crystal; space group; theory; remark; energy of mixing from SiO2 and GeO2 in the P6422 structure [meV/atom]
Si2GeO6; C222, No. 21; r²SCAN; doubtful: it includes the strain energy of another functional's geometry; 4.061